gamma-gallium monoselenide [#160], neutral gallium on the selenium site (Ga_Se) (site 1 of 2), Ga-rich limit, 28-atom supercell; PBE+D3 (remark: doubtful: it includes the strain energy of another functional's geometry); formation enthalpy: 1.75 eV
NiSi2 [Fm-3m]; DFT (r2SCAN); enthalpy of formation: -0.35 eV atom⁻¹ [observed: formation enthalpy -87 kJ/mol, or -0.3 eV/atom]
Hf2Ta3C5(010) surface [#71], 9.0 Å thick layer; PET-OMat-S (machine-learned potential); γ_surf: 1.31 J m-2
RuRh(001) surface [#12], 4.1 Å thick layer; DFT-PBEsol; D(E) averaged from about 0.2 eV below to about 0.2 eV above EF: 1.527 states/eV per atom